Simulation summary

[r2SCAN meta-GGA] LaTiIr in P4/nmm, #129: states at Fermi level with spin-orbit coupling = 1.20 per eV per atom, cohesive energy with spin-orbit coupling = 5.69 eV/atom